When the O_S–V_S pair in 2H-MoS₂ (2H polytype, at the measured lattice, charge 0, C3v symmetry, local vibrational mode: the 2nd highest of 2, 2-fold degenerate) is calculated with r²SCAN (remark: may lie within the host's longitudinal optical band), the ω_harm is 502 cm-1.